First-principles data

ZnSO₄·7H₂O in P2₁2₁2₁ | revTPSS | elastic constant C33: 32.6 GPa | elastic constant C44: 11.0 GPa | elastic constant C66: 17.8 GPa